Q: What does r²SCAN+rVV10 give for perovskite SrHfO3:Ge (1 Ge_Hf per 8 f.u.) (SG R-3, σ_ij = 0) (remark: not checked against measurements; functionals give different space groups)?
A: The Hf effective coordination number is 6, the greatest distance of any Hf atom from its ideal site is 0.00 angstrom, the avg. bond distance for Ge is 1.936 angstrom, the minimum Ge bond distance d_min is 1.936 angstrom, the Ge effective coordination number is 6 and the greatest distance of any Ge atom from its ideal site is 0.00 angstrom.

Task: estimate the DFT (PBEsol) result for the band of the bend of OH bonded to Si (mixed with the bend of OH bonded to Ru and Si; the lower in wavenumber of 2 such; one mode per cell) at the reacting site before the step O-H* + O-Ru(EtCp)* → (O)2Ru* + EtCpH (earlier: Ru(EtCp)(dmpd) binds at O-H and loses dmpd as Hdmpd; dmpd = 2,4-dimethylpentadienyl) on a-SiO2 (4.1 OH/nm²) (in-plane cell area of 1.5 nm²) (remark: such values missed their lab check in r2SCAN+rVV10; one small patch, and a learned potential made the glass).
Answer: harmonic frequency ω 958 cm^-1

Task: estimate the r²SCAN with half a core hole result for an O atom (neighbours Ga at 1.86 Å (which has 4 O), In at 2.04 Å (5 O), In at 2.31 Å (5 O); 1.98 Å from the defect) at an O vacancy (charge +2; the missing O was bonded to 1 In and 2 Ga; nearest metals Ga at 2.2 Å, In at 2.2 Å, Ga at 2.8 Å, Zn at 3.0 Å and In at 3.1 Å) in a-InGaZnO (In:Ga:Zn = 2:3:1) (spectral broadening 1 eV, measured ZnO peak used as the energy calibration standard) (remark: not checked against measurements; a learned potential made the glass).
Answer: O K-edge XAS peak cross-section (1st of 4 peaks) 1.25 Mb, σ_abs at O K-edge peak 2 of 4 0.70 Mb, σ_abs at the 3rd of 4 O K-edge peaks 0.76 Mb and maximum cross-section of the 4th of 4 peaks in the O K-edge absorption spectrum 0.55 Mb

Task: estimate the HSE06 (relaxed in HSE06) result for the F dopant at the O site of amorphous In-Ga-O with cation ratio In:Ga = 1:5 (at the oxygen site bound to gallium at 1.82 and 1.85 Å and to indium at 2.13 Å before defect formation) (remark: a learned potential made the glass; not checked against measurements; one site in one model).
Answer: Fermi level, counted upwards from the conduction band minimum, at which the ion takes two electrons and parts into a neutral O vacancy and a distant ion (charge +1) 0.16 eV

Task: estimate the PBE0-D3(BJ)/SMD//B3LYP-D4 result for the aqueous oxidation of the In-P bond of In(OH)2(H2O)-PH2 (a cluster model of InP) by H2O2 (6 further explicit waters, etchant at 1 mol/L, multistep oxidation) (remark: this method missed its lab check; the change with temperature is unreliable; the metal has fewer neighbors than in many solids, so may react far more easily than its film; the metal may hold too few waters; ωB97M-V's barriers on metals are below measured ones).
Answer: log10 of the Eyring rate constant per bond (s⁻¹) at 80 °C and 1 M etchant -3.5

Q: What does r²SCAN + T-matrix and Boltzmann transport give for a substitutional vanadium impurity at the Zn site in zincite (ZnO) (charge state +1, 2 unpaired electrons, free-carrier scattering neglected, defect concentration 1 × 10²⁰ cm⁻³, directionally averaged) (remark: this method missed its lab check on dopants that give free carriers; the defect's scattering is probably a little low; leaves out scattering by the defect's spin or reorientation)?
A: The phonon thermal conductivity k_ph at 300 K for a Casimir length of 20 nm is 10.4 W/mK, the phonon thermal conductivity k_ph at 300 K for a Casimir length of 100 nm is 20.4 W/mK and the phonon thermal conductivity k_ph at 300 K for a Casimir length of 1000 nm is 33.1 W/mK.

Task: estimate the PBEsol ΔSCF on r²SCAN+rVV10 geometries result for a W atom (bonded to O and 4 Cl, and to O of the surface) of intact adsorbed WOCl4 on bare α-Al2O3(0001) (coverage 0.73 per nm²) (remark: its lab check passed, but had no case like this; partly dissociated, with a bond stretched by over 18%; its calibration, in a metal, may not carry over; at best metastable, as a reacted form is lower; a bond of the surface opens; less sure, as electrons probably drifted into a level that the hole pulls down; functionals disagree widely; less sure for a transition metal in a compound).
Answer: BE(W 4f7/2) relative to E_vac of the surface prior to adsorption (single-line experimental calibration) 40.75 eV

Task: estimate the r²SCAN with semicore states result for a Ga atom (bonded to 5 O at 1.88 to 1.92 Å) in amorphous Ga2O3 (defect-free, quenched sample 5) (remark: such values missed their lab check; a learned potential made the glass).
Answer: ⁷¹Ga quadrupole coupling C_Q (eQV_zz/h) 14.7 MHz

Q: What does PBEsol on r²SCAN geometries give for the recoil ejection of F from the surface of a-HfO2 with each replaced O exchanged for 2 F, 0.8 per nm², starting from the bare surface (1.19 nm² slab at 0 K, F launched along the outward normal from 0.57 Å below the top atom, 2 bonds to substrate Hf) (remark: not checked against measurements; a learned potential made the glass)?
A: The vertical dissociation energy for removing a neutral fluorine atom at fixed geometry is 7.71 eV.

Task: estimate the hybrid DFT (HSE06) result for a pair made of a substitutional Zn impurity at the Ga site and a substitutional Be impurity at the Ga site (ZnGa–BeGa) in wurtzite GaN (net magnetization 1 μB (q = +1), 0 μB (q = 0)) (remark: one charge is never the lowest (negative U)).
Answer: mass-weighted atomic displacement between the relaxed +1 and 0 charge states 1.98 amu^½ Å and largest shift in atomic position between the relaxed +1 and 0 charge states 0.17 angstrom

Q: What does ωB97M-V with measured sublimation enthalpies and rev-vdW-DF2's formation energy of the solid give for the reaction Ni(acac)2(g) + SiCl4(g) + 5 H2(g) → NiSi(s) + 2 CH2CHCHCCH2(g) + 4 HCl(g) + 4 H2O(g) (acac: acetylacetonate) (remark: this method missed its lab check)?
A: The ΔH_r at 298 K is 4.82 eV.

Q: What does hybrid DFT (HSE06) give for Te on Si's site next to Te on Si's site in diamond cubic Si (Fd-3m) (charge +1, spin 1/2, about C3v symmetry, nucleus: Si with 3 Si at 2.33 to 2.35 Å and 1 Te at 2.57 Å, 4.88 Å from the atom with the most spin, mean of 3 alike) (remark: probably depends on the cell's size; the isotropic part lacks core polarization)?
A: The ²⁹Si principal hyperfine coupling constant (smallest in magnitude) is -1.10 MHz, the median-magnitude eigenvalue of A(²⁹Si) is -1.11 MHz and the largest-magnitude principal value of the ²⁹Si hyperfine tensor is -3.53 MHz.

Q: What does rev-vdW-DF2 give for Rh(CH2CHCH2)(CO)2* dissociation into Rh(CO)2* and CH2CHCH2* on Rh(111) with 7.9 preadsorbed CO per nm² (in-plane cell area 1.01 nm²) (remark: the barrier may be too high, as the path starts above the reactants' lowest state; the layer rearranges into a higher form than its reference, and a lower one may exist; a lower path may have been missed)?
A: The rhodium-carbon distance in the activated complex (bond being broken) is 3.95 angstrom, the abs(ν_imag) at the TS, rigid slab is 44 cm^-1, the q_Bader(ads) at the TS is 0.44 e and the ZPVE correction to the forward barrier height is -0.11 eV.

Task: estimate the DFT (r2SCAN) result for O at the Σ5 (310)[001] symmetric tilt boundary in body-centred cubic W (at interstitial sites, 3.15 atoms nm⁻² of solute) (remark: the solute changed the boundary's structure).
Answer: minimum O–W separation 2.00 angstrom, q_Bader(O solute) -1.29 e and grain boundary expansion relative to the clean boundary, measured along the boundary normal 0.17 angstrom

Q: What does DFT (r2SCAN) give for C bound to the N vacancy in Ta4N5 (I4/m) (lowest-energy N site, C coordinated to 5 Ta) (remark: rough, from a coarse k-mesh)?
A: The defect relaxation volume is 2.7 Å³.

Q: What does DFT (PBEsol) give for Ti/Ti(0001), single adatom at a B-type step (remark: the same calculation in r2SCAN+rVV10 missed its lab check on barriers; functionals disagree on its spin)?
A: The activation energy for adatom hopping on the upper terrace is 0.067 eV, the step-descent barrier by hopping, from the upper step edge is 1.341 eV, the Schwoebel barrier for hopping over the step edge (descent saddle less terrace saddle) is 1.253 eV, the step-descent barrier by exchange, from the upper step edge is 0.341 eV and the ESB for descent by exchange (descent transition state relative to terrace transition state) is 0.253 eV.